First-principles data

MgAl2O4 spinel [Fd-3m], interstitial Ti | r²SCAN | Q_Bader(Ti), q = +4: 2.32 e | Q_Bader(Ti), q = +3: 1.97 e | Q_Bader(Ti), q = +2: 1.49 e | Q_Bader(Ti), q = +1: 0.90 e | Q_Bader(Ti), q = 0: 0.38 e